DFT results

* dissociation of adsorbed Mo((CH₃)₃CN)2Cl₂ into Mo((CH₃)₃CN)2Cl* plus Cl* on molybdenum ((110) facet) preloaded with 24.0 B per square nanometre, slab area 1.75 × 10⁻¹⁴ cm² per cell: optB88-vdW//rev-vdW-DF2 (remark: the same calculation in rev-vdW-DF2 missed its lab check on clean surfaces' barriers; the barrier may be far too high, as the path may not begin at the reactant's lowest pose; the search may have missed a lower arrangement of the layer; no saddle was found on the path) highest energy on the proposed pathway, relative to the vapour-phase reactant -2.45 eV